First-principles data

DFT (r2SCAN) predicts that N_O in amorphous Ga-Zn oxide (Ga:Zn = 5:1) (charge -1, as a nitride ion, with N bonded to Ga at 1.86 Å, Ga at 1.87 Å, Ga at 1.91 Å, Ga at 2.16 Å) (remark: a learned potential made the glass) has a highest harmonic wavenumber of the defect's atoms, with the host held of 809 cm-1 and a Bader charge of that N of -1.66 e. DFT (r2SCAN) gives amorphous indium gallium oxide (In:Ga = 1:2 in atomic ratio) with interstitial oxygen (charge -2, as an oxide ion, with O bonded to Ga at 1.94 Å, Ga at 1.96 Å, In at 2.15 Å, Ga at 2.20 Å) (remark: a learned potential made the glass) a highest harmonic wavenumber of the defect's atoms, with the host held of 595 cm-1 and a Bader charge of that O of -1.34 e. DFT (r2SCAN) predicts that Cl_O in amorphous In-Ga-Zn-O (In:Ga:Zn = 10:1:1) (charge +1, as a chloride ion, with Cl bonded to In at 2.51 Å, In at 2.55 Å, Zn at 2.59 Å, In at 2.82 Å) (remark: a learned potential made the glass) has a highest harmonic wavenumber of the defect's atoms, with the host held of 276 cm-1 and a Bader charge of that Cl of -0.64 e. DFT (r2SCAN) predicts that N_O in a-InGaZnO4 (defect charge -1, nitride anion with one Ga–N bond of 1.90 Å and three In–N bonds of 2.10, 2.19 and 2.20 Å) (remark: a learned potential made the glass) has a highest harmonic wavenumber of the defect's atoms, with the host held of 724 cm-1 and a Bader charge of that N of -1.56 e. DFT (r2SCAN) predicts that Cl_O in amorphous In-Ga-Zn-O (In:Ga:Zn = 4:2:3) (charge -1, as a chloride ion, with two electrons trapped near it, with Cl bonded to In at 2.71 Å, In at 2.75 Å, In at 2.84 Å, In at 2.86 Å, In at 2.91 Å) (remark: a learned potential made the glass; in a larger cell the conduction band may take its electrons) has a highest harmonic wavenumber of the defect's atoms, with the host held of 223 cm-1 and a Bader charge of that Cl of -0.71 e. DFT (r2SCAN) predicts that one excess H2O in molecular or dissociated (2 OH) form in a-InGaZnO (In/Ga/Zn = 3/1/2) (charge 0, as two hydroxyls, with O bonded to Zn at 1.97 Å, Zn at 2.04 Å, In at 2.34 Å, and O bonded to Zn at 1.95 Å, Zn at 2.16 Å, In at 2.28 Å) (remark: a learned potential made the glass) has a highest harmonic wavenumber of the defect's atoms, with the host held of 3268 cm-1 and a mean Bader charge of that O of -1.28 e. DFT (r2SCAN) gives one excess H2O in molecular or dissociated (2 OH) form in a-InGaZnO (In/Ga/Zn = 1/3/6) (charge 0, as two hydroxyls, with O bonded to Ga at 1.93 Å, Zn at 2.18 Å, In at 2.28 Å, and O bonded to Zn at 2.00 Å, Zn at 2.08 Å, Ga at 2.12 Å) (remark: a learned potential made the glass) a highest harmonic wavenumber of the defect's atoms, with the host held of 3711 cm-1 and a mean Bader charge of that O of -1.29 e. DFT (r2SCAN) gives N_O in amorphous In-Zn oxide (In:Zn = 5:1) (charge -1, as a nitride ion, with N bonded to Zn at 1.96 Å, In at 2.15 Å, In at 2.16 Å, In at 2.28 Å, Zn at 2.48 Å) (remark: a learned potential made the glass) a highest harmonic wavenumber of the defect's atoms, with the host held of 578 cm-1 and a Bader charge of that N of -1.54 e. DFT (r2SCAN) gives F on O's site in amorphous In-Ga oxide (In:Ga = 1:1) (charge -1, as a fluoride ion, with two electrons trapped near it, with F bonded to Ga at 1.93 Å, In at 2.21 Å) (remark: a learned potential made the glass) a highest harmonic wavenumber of the defect's atoms, with the host held of 386 cm-1 and a Bader charge of that F of -0.79 e. DFT (r2SCAN) predicts that N_O in amorphous In-Ga-Zn-O (In:Ga:Zn = 3:1:1) (defect charge -1, nitride anion with one Ga–N bond of 1.86 Å and three In–N bonds of 2.14, 2.18 and 2.21 Å) (remark: a learned potential made the glass) has a highest harmonic wavenumber of the defect's atoms, with the host held of 661 cm-1 and a Bader charge of that N of -1.58 e. DFT (r2SCAN) gives F_O in amorphous In-Ga-Zn-O (In:Ga:Zn = 1:3:2) (q = +1, fluoride, d(F–Ga) = 1.92 Å, 1.94 Å) (remark: a learned potential made the glass) a highest harmonic wavenumber of the defect's atoms, with the host held of 408 cm-1 and a Bader charge of that F of -0.78 e. DFT (r2SCAN) gives Cl_O in amorphous In-Ga-Zn-O (In:Ga:Zn = 2:1:1) (charge +1, as a chloride ion, with Cl bonded to Zn at 2.36 Å, In at 2.52 Å) (remark: a learned potential made the glass) a highest harmonic wavenumber of the defect's atoms, with the host held of 257 cm-1 and a Bader charge of that Cl of -0.66 e. DFT (r2SCAN) gives Cl_O in amorphous In-Ga-Zn-O (In:Ga:Zn = 1:2:1) (charge +1, as a chloride ion, with Cl bonded to Zn at 2.40 Å, In at 2.52 Å, In at 2.53 Å, Ga at 2.63 Å) (remark: a learned potential made the glass) a highest harmonic wavenumber of the defect's atoms, with the host held of 313 cm-1 and a Bader charge of that Cl of -0.67 e. DFT (r2SCAN) gives amorphous indium zinc oxide (In:Zn = 1:1 in atomic ratio) with interstitial chlorine (charge -1, as a chloride ion, with Cl bonded to Zn at 2.51 Å, In at 2.58 Å, Zn at 2.70 Å, In at 2.80 Å, In at 2.89 Å) (remark: a learned potential made the glass) a highest harmonic wavenumber of the defect's atoms, with the host held of 267 cm-1 and a Bader charge of that Cl of -0.69 e. DFT (r2SCAN) gives amorphous indium gallium oxide (In:Ga = 3:1 in atomic ratio) with interstitial oxygen (charge -2, as an oxide ion, with O bonded to In at 2.03 Å, In at 2.17 Å, In at 2.18 Å) (remark: a learned potential made the glass) a highest harmonic wavenumber of the defect's atoms, with the host held of 578 cm-1 and a Bader charge of that O of -1.27 e. DFT (r2SCAN) predicts that F_O in amorphous In-Ga-Zn-O (In:Ga:Zn = 2:1:2) (charge -1, as a fluoride ion, with two electrons trapped near it, with F bonded to Ga at 2.10 Å, In at 2.20 Å, In at 2.26 Å) (remark: a learned potential made the glass; in a larger cell the conduction band may take its electrons) has a highest harmonic wavenumber of the defect's atoms, with the host held of 369 cm-1 and a Bader charge of that F of -0.81 e. DFT (r2SCAN) predicts that O_i in a-In2O3 (charge -2, as an oxide ion, with O bonded to In at 2.16 Å, In at 2.18 Å, In at 2.20 Å, In at 2.27 Å) (remark: a learned potential made the glass) has a highest harmonic wavenumber of the defect's atoms, with the host held of 524 cm-1 and a Bader charge of that O of -1.31 e. DFT (r2SCAN) gives F_O in amorphous In-Zn oxide (In:Zn = 1:2) (net charge +1, threefold-coordinated fluoride, F–Zn distances 1.96, 2.08, 2.13 Å) (remark: a learned potential made the glass) a highest harmonic wavenumber of the defect's atoms, with the host held of 377 cm-1 and a Bader charge of that F of -0.79 e. DFT (r2SCAN) predicts that one excess H2O in molecular or dissociated (2 OH) form in a-InGaZnO (In/Ga/Zn = 2/3/1) (charge 0, as two hydroxyls, with O bonded to Ga at 2.08 Å, In at 2.20 Å, In at 2.36 Å, and O bonded to In at 2.11 Å, In at 2.22 Å) (remark: a learned potential made the glass) has a highest harmonic wavenumber of the defect's atoms, with the host held of 3439 cm-1 and a mean Bader charge of that O of -1.27 e. DFT (r2SCAN) predicts that chlorine interstitial defect in amorphous In-Ga-Zn oxide of metal composition In:Ga:Zn = 2:2:1 (charge -1, as a chloride ion, with Cl bonded to In at 2.61 Å, In at 2.62 Å, In at 2.90 Å) (remark: a learned potential made the glass) has a highest harmonic wavenumber of the defect's atoms, with the host held of 276 cm-1 and a Bader charge of that Cl of -0.69 e. DFT (r2SCAN) gives F_O in amorphous In-Zn oxide (In:Zn = 1:5) (charge +1, as a fluoride ion, with F bonded to Zn at 2.03 Å, Zn at 2.07 Å, Zn at 2.17 Å, Zn at 2.38 Å) (remark: a learned potential made the glass) a highest harmonic wavenumber of the defect's atoms, with the host held of 327 cm-1 and a Bader charge of that F of -0.80 e. DFT (r2SCAN) gives F_O in amorphous In-Ga-Zn-O (In:Ga:Zn = 2:1:3) (defect charge +1, fluoride anion with one Zn–F bond of 2.05 Å and two In–F bonds of 2.13 and 2.26 Å) (remark: a learned potential made the glass) a highest harmonic wavenumber of the defect's atoms, with the host held of 411 cm-1 and a Bader charge of that F of -0.79 e. DFT (r2SCAN) gives amorphous gallium zinc oxide (Ga:Zn = 1:5 in atomic ratio) with interstitial oxygen (charge -2, as an oxide ion, with O bonded to Ga at 1.94 Å, Zn at 1.95 Å, Zn at 1.97 Å, Zn at 2.24 Å) (remark: a learned potential made the glass) a highest harmonic wavenumber of the defect's atoms, with the host held of 539 cm-1 and a Bader charge of that O of -1.32 e. DFT (r2SCAN) gives interstitial O in amorphous Ga2O3 (charge -2, as an oxide ion, with O bonded to Ga at 1.81 Å, Ga at 1.89 Å, Ga at 2.03 Å) (remark: a learned potential made the glass) a highest harmonic wavenumber of the defect's atoms, with the host held of 757 cm-1 and a Bader charge of that O of -1.33 e. DFT (r2SCAN) gives F_O in amorphous In-Ga-Zn-O (In:Ga:Zn = 5:1:6) (charge -1, as a fluoride ion, with two electrons trapped near it, with F bonded to Zn at 1.99 Å, Zn at 2.04 Å, Zn at 2.11 Å, Zn at 2.41 Å) (remark: a learned potential made the glass; in a larger cell the conduction band may take its electrons) a highest harmonic wavenumber of the defect's atoms, with the host held of 373 cm-1 and a Bader charge of that F of -0.80 e. DFT (r2SCAN) predicts that F_O in amorphous In-Ga oxide (In:Ga = 1:5) (q = +1, fluoride, d(F–Ga) = 1.97 Å, 2.08 Å) (remark: a learned potential made the glass) has a highest harmonic wavenumber of the defect's atoms, with the host held of 371 cm-1 and a Bader charge of that F of -0.80 e. DFT (r2SCAN) predicts that Cl on O's site in amorphous In-Ga-Zn oxide (In:Ga:Zn = 3:2:1) (charge -1, as a chloride ion, with two electrons trapped near it, with Cl bonded to Ga at 2.32 Å, Ga at 2.61 Å, In at 2.65 Å, In at 2.93 Å) (remark: a learned potential made the glass) has a highest harmonic wavenumber of the defect's atoms, with the host held of 264 cm-1 and a Bader charge of that Cl of -0.67 e. DFT (r2SCAN) gives F_O in amorphous In-Zn oxide (In:Zn = 2:1) (charge -1, as a fluoride ion, with two electrons trapped near it, with F bonded to In at 2.16 Å, In at 2.21 Å, In at 2.44 Å) (remark: a learned potential made the glass; in a larger cell the conduction band may take its electrons) a highest harmonic wavenumber of the defect's atoms, with the host held of 327 cm-1 and a Bader charge of that F of -0.81 e. DFT (r2SCAN) gives Cl_O in amorphous Ga-Zn oxide (Ga:Zn = 1:1) (charge -1, as a chloride ion, with two electrons trapped near it, with Cl bonded to Ga at 2.26 Å, Ga at 2.37 Å, Zn at 2.83 Å) (remark: a learned potential made the glass; in a larger cell the conduction band may take its electrons) a highest harmonic wavenumber of the defect's atoms, with the host held of 284 cm-1 and a Bader charge of that Cl of -0.61 e. DFT (r2SCAN) predicts that Cl on O's site in amorphous In-Ga-Zn oxide (In:Ga:Zn = 1:1:2) (charge -1, as a chloride ion, with two electrons trapped near it, with Cl bonded to Zn at 2.49 Å, Zn at 2.52 Å, Zn at 2.63 Å, In at 2.83 Å) (remark: a learned potential made the glass; in a larger cell the conduction band may take its electrons; the ion has left its site, so it's more like an interstitial near a neutral vacancy) has a highest harmonic wavenumber of the defect's atoms, with the host held of 256 cm-1 and a Bader charge of that Cl of -0.69 e. DFT (r2SCAN) gives oxygen interstitial defect in amorphous In-Ga-Zn oxide of metal composition In:Ga:Zn = 5:1:3 (charge -2, as an oxide ion, with O bonded to Ga at 2.02 Å, Zn at 2.03 Å, Zn at 2.13 Å, In at 2.16 Å) (remark: a learned potential made the glass) a highest harmonic wavenumber of the defect's atoms, with the host held of 531 cm-1 and a Bader charge of that O of -1.29 e.